Simulation summary

monoclinic Cs$_3$Y(PO$_4$)$_2$ (P2$_1$) | r²SCAN shifted to the HSE06 gap | refractive index at long wavelengths: 1.63 | electronic permittivity: 2.65 | refractive index at 589 nm: 1.64 | birefringence at long wavelengths: 0.007 | birefringence at 589 nm: 0.007 | Abbe number: 63
CaInP (Pnma) | r²SCAN+rVV10 shifted to the HSE06 gap | refractive index at long wavelengths: 3.95 | electronic permittivity: 15.6 | refractive index at 589 nm: 4.59 | birefringence at long wavelengths: 0.982 | birefringence at 589 nm: 0.940 | onset of direct absorption at 1 per μm: 0.53 eV
orthorhombic Li$_2$PaSe$_3$ (Immm) | r²SCAN+rVV10 shifted to the HSE06 gap | refractive index at long wavelengths: 2.43 | electronic permittivity: 5.92 | refractive index at 589 nm: 2.61 | birefringence at long wavelengths: 0.113 | birefringence at 589 nm: 0.136 | onset of direct absorption at 1 per μm: 2.06 eV
monoclinic Tl$_3$YI$_6$ (C2) | r²SCAN+rVV10 shifted to the HSE06 gap | refractive index at long wavelengths: 2.20 | electronic permittivity: 4.84 | refractive index at 589 nm: 2.33 | birefringence at long wavelengths: 0.098 | birefringence at 589 nm: 0.127 | Abbe number: 12